At the PET-MAD-S 1.6 (machine-learned potential) level, orthorhombic NbTaV2Si4 (Pmmm, no. 47) shows a mean atomic volume of 14.3 Å³/atom.

At the CHGNet 0.3.0 (machine-learned potential) level, a two-dimensional crystal of CrSbS3 (chromium antimony trisulfide) (+2.4% biaxial strain in its plane) shows a strain energy of 2.942 meV atom⁻¹ and a mean normal membrane stress (tension positive) of 0.540 N/m.